Simulation summary

With rev-vdW-DF2, we obtain for the reaction Rh(acac)(cod)* → Rh(CH3C(O)CHC(CH2)O)(cod)* + H* on Rh(111) precovered with 3.8 NH per nm² (1.57 nm² cell, acac: acetylacetonate, cod: 1,5-cyclooctadiene) (remark: the barrier may be too high, as the path starts above the reactants' lowest state) a length of the breaking C-H bond in the transition state of 1.38 Å, an absolute value of the transition-state imaginary frequency, frozen slab of 674 cm⁻¹, a net QTAIM charge on the adsorbate in the transition state of -0.41 e and a ΔE_ZPE‡ for the forward reaction of -0.16 eV.
With rev-vdW-DF2, we obtain for the reaction dmpd* → CH3C(CH2)CHC(CH2)CH2* + H* on Ru(10-15) (dmpd: 2,4-dimethylpentadienyl) a length of the breaking C-H bond in the transition state of 1.49 Å, an absolute value of the transition-state imaginary frequency, frozen slab of 683 cm⁻¹, a net QTAIM charge on the adsorbate in the transition state of -0.46 e and a ΔE_ZPE‡ for the forward reaction of -0.14 eV.
Calculations on *CH2CHCHCH2 → *CH2CHCCH2 + *H over Mo(110) with rev-vdW-DF2 yield a length of the breaking C-H bond in the transition state of 1.64 Å, an absolute value of the transition-state imaginary frequency, frozen slab of 910 cm⁻¹, a net QTAIM charge on the adsorbate in the transition state of -1.38 e and a ΔE_ZPE‡ for the forward reaction of -0.13 eV.
Calculations on the step from cyclo[CH(O)CHCHCHCHCH]* and O* (initial state) to cyclo[CCHCH(O)CHCHCH]* and OH* (final state) on the Ir(211) facet with rev-vdW-DF2 yield a length of the breaking C-H bond in the transition state of 1.49 Å, a hydrogen-oxygen distance in the activated complex (bond being formed) of 1.17 Å, an absolute value of the transition-state imaginary frequency, frozen slab of 1262 cm⁻¹, a net QTAIM charge on the adsorbate in the transition state of -1.19 e and a ΔE_ZPE‡ for the forward reaction of -0.19 eV.